DFT results

crystal; symmetry; case; method; remark; result
Sc5In2N7; I4/mmm; -1.5% biaxial strain in the (001) plane; PBEsol; -; "strain energy 7.421 meV per atom; direction-averaged in-plane stress σip (positive for tension) -6.851 GPa"
rock-salt TiN; Fm-3m; +1.5% biaxial strain in the (001) plane; MEAM (force field); -; "strain energy 8.809 meV per atom; direction-averaged in-plane stress σip (positive for tension) 9.453 GPa"
BaSnF6; R-3; (0001) in-plane biaxial strain of +1.5%, no out-of-plane cell relaxation; PBE; -; "strain energy 1.455 meV per atom; direction-averaged in-plane stress σip (positive for tension) 1.116 GPa"
GeBiSbTe4; -; 2D slab, biaxial in-plane strain ε = +1%; r²SCAN+rVV10; doubtful: it includes the strain energy of another functional's geometry; strain energy 5.132 meV per atom
Cs2AuF4; I4/mmm; (001) biaxial strain, ε = +1.2%; PET-MAD-S 1.6 (machine-learned potential); -; "strain energy 1.144 meV per atom; direction-averaged in-plane stress σip (positive for tension) 0.692 GPa"
Hg2CuTi-type Ti2CoSi; -; (001) biaxial strain, ε = +1%; MACE-MPA-0 (machine-learned potential); -; "strain energy 1.219 meV per atom; direction-averaged in-plane stress σip (positive for tension) 1.465 GPa"
ordered Sn0.125Si0.875; P3m1; uniaxially strained by +3.6% along [0001], zero transverse strain; MACE-MPA-0 (machine-learned potential); -; "strain energy 14.36 meV per atom; σ_uniaxial (tensile > 0) 5.523 GPa"
KGe3P3; Pmc21; (001) biaxial strain, ε = -1.2%; BLYP+D3; -; "strain energy 1.361 meV per atom; direction-averaged in-plane stress σip (positive for tension) -0.734 GPa"
In5AlAs6; P3m1; -1.5% biaxial strain in the (0001) plane; PET-MAD-S 1.6+D3(BJ) (machine-learned potential); -; "strain energy 4.809 meV per atom; direction-averaged in-plane stress σip (positive for tension) -1.919 GPa"
α-TeO2; -; uniaxial strain ∥ [110]: -2.4%; PBEsol; -; "strain energy 3.734 meV per atom; σ_uniaxial (tensile > 0) -3.203 GPa"
K2Te; Fm-3m; (110) biaxial strain, ε = -1%; MACE-MPA-0 (machine-learned potential); -; "strain energy 0.794 meV per atom; direction-averaged in-plane stress σip (positive for tension) -0.275 GPa"
Fe13Mn3; P4/mmm; (001) biaxial strain, ε = +0.75%; MEAM (force field); -; "strain energy 0.882 meV per atom; direction-averaged in-plane stress σip (positive for tension) 1.592 GPa"
ordered Ta0.5Nb0.5N; P-6m2; uniaxial strain ∥ [0001]: +1%; PET-OMAD-S (machine-learned potential); -; "strain energy 2.194 meV per atom; σ_uniaxial (tensile > 0) 6.380 GPa"
FePTe3; -; 2D slab, uniaxial strain εyy = +1%, y in-plane and ⊥ shortest lattice vector; PBEsol; -; "strain energy 0.773 meV per atom; in-plane uniaxial stress (+ tensile, − compressive) 0.677 N/m"
TiSnS2Se2; P3m1; -2% biaxial strain in the (0001) plane; MACE-MPA-0+D3(BJ) (machine-learned potential); -; "strain energy 8.837 meV per atom; direction-averaged in-plane stress σip (positive for tension) -3.291 GPa"
ordered In0.75Ga0.25As; R3m; uniaxially strained by +3.6% along [0001], zero transverse strain; PBE; -; "strain energy 10.70 meV per atom; σ_uniaxial (tensile > 0) 3.305 GPa"
anatase TiO2; -; +3% shear deformation between [100] and [001]; PBEsol; -; "strain energy 1.461 meV per atom; σ_shear 1.389 GPa"
Bi6TeSe5; P3m1; -1% biaxial strain in the (0001) plane; PBE+D3; -; "strain energy 1.482 meV per atom; direction-averaged in-plane stress σip (positive for tension) -0.773 GPa"
Cd2Zn6S6TeSe; Pm; (100) biaxial strain, ε = +1%; PET-OMAD-S (machine-learned potential); -; "strain energy 1.628 meV per atom; direction-averaged in-plane stress σip (positive for tension) 1.166 GPa"
B2AsSb; P-4m2; (001) biaxial strain, ε = -1%; MACE-MPA-0+D3(BJ) (machine-learned potential); -; "strain energy 1.694 meV per atom; direction-averaged in-plane stress σip (positive for tension) -1.776 GPa"
In3Ga3N4Sb2; Cm; (100) biaxial strain, ε = +3%; MACE-MPA-0 (machine-learned potential); -; "strain energy 8.509 meV per atom; direction-averaged in-plane stress σip (positive for tension) 2.198 GPa"
ordered W0.25Mo0.75S2; Pmm2; (010) biaxial strain, ε = +2%; GFN1-xTB (tight binding); doubtful: it relaxed to a cell whose proportions differ from the given one's by over 8%; "strain energy 8.447 meV per atom; direction-averaged in-plane stress σip (positive for tension) 3.732 GPa"
cubic perovskite RbMnF3; -; (001) biaxial strain, ε = +2.4%; r²SCAN; doubtful; strain energy 6.171 meV per atom
HfZrO4; P-4m2; +4.5% shear strain between [001] and [110]; MACE-MPA-0+D3(BJ) (machine-learned potential); -; "strain energy 0.594 meV per atom; σ_shear 0.440 GPa"
ε-InSe; -; (0001) biaxial strain, ε = -1.5%; PBE+D3(BJ); -; "strain energy 3.749 meV per atom; direction-averaged in-plane stress σip (positive for tension) -1.228 GPa"
tetragonal ZrOS; -; (001) in-plane biaxial strain of +2%, no out-of-plane cell relaxation; PBE; -; "strain energy 12.56 meV per atom; direction-averaged in-plane stress σip (positive for tension) 7.182 GPa"
GeSi2O6; C222; +1.5% uniaxial strain along [010], other dimensions held; PBE; -; "strain energy 1.336 meV per atom; σ_uniaxial (tensile > 0) 2.142 GPa"
clinopyroxene MgGeO3; C2/c; uniaxial strain ∥ [001]: +3.6%; PET-MAD-S 1.6 (machine-learned potential); -; "strain energy 9.389 meV per atom; σ_uniaxial (tensile > 0) 7.731 GPa"
CdHgAsI; R3m; -3% biaxial strain in the (0001) plane, other dimensions held; LDA; -; "strain energy 23.22 meV per atom; direction-averaged in-plane stress σip (positive for tension) -4.162 GPa"
GeO2; C2221; (001) biaxial strain, ε = +1%; PET-MAD-S 1.6 (machine-learned potential); -; "strain energy 0.650 meV per atom; direction-averaged in-plane stress σip (positive for tension) 0.655 GPa"
wurtzite AlN; -; uniaxial strain ∥ [0001]: -1.2%; PBEsol; -; "strain energy 1.474 meV per atom; σ_uniaxial (tensile > 0) -3.618 GPa"
Zr2S2SeTe; -; 2D slab, biaxial in-plane strain ε = +1.5%; PET-MAD-S 1.6 (machine-learned potential); -; "strain energy 4.702 meV per atom; mean in-plane 2D stress (positive = tensile) 1.173 N/m"